{"compound": "4H-SiC", "system": "initial space group P63mc, form 1", "method": "PET-OMAD-S (machine-learned potential)", "structural energy difference relative to the R3m form [meV per atom]": 0.64}